First-principles data

Crystal, System, Functional, Remark, Fermi-referenced Cu 2p3/2 XPS binding energy calibrated to a single measured peak [eV], Cu 2p3/2 binding energy shift relative to the substrate peak [eV], Initial-state term of ΔE_B(Cu 2p3/2) relative to the substrate line [eV], Core-hole screening contribution to the Cu 2p3/2 BE shift relative to the substrate signal [eV]
bare Cu(111) slab, "surface Cu atom (bonded to 9 Cu, and to I of the adsorbate; level with the adsorbate-free surface's top heavy atom; one of 9 alike) beside reacted SiI4 (split into ISi (on Cu) and 3 × I (on Cu)), 1.14 nm⁻² coverage", r2SCAN ΔSCF on r2SCAN+rVV10 geometries, "its lab check passed, but had no case like this; other products may be lower", 932.69, -0.11, -0.26, 0.15